Task: estimate the r²SCAN+rVV10//rev-vdW-DF2 result for the CH3CH2I* → CH2CH2I* + H* step on an Rh(111) slab with 2.5 Me-amd per nm² already adsorbed (1.57 nm² cell, Me-amd: N,N'-dimethylacetamidinate) (remark: the same calculation in rev-vdW-DF2 missed its lab check on clean surfaces' barriers; the slab's lower magnetic state isn't used; a reactant or product has no intact minimum).
Answer: activation barrier from the adsorbed reactant 1.02 eV and energy of the transition state relative to the gas-phase reactant -0.22 eV